Formula & Space group & Functional & Remark & Formation energy per atom [eV per atom] \\
\hline
hexagonal Al1 N1 Ti2 & P63/mmc & LDA & doubtful: it includes the strain energy of another functional's geometry & -1.44 \\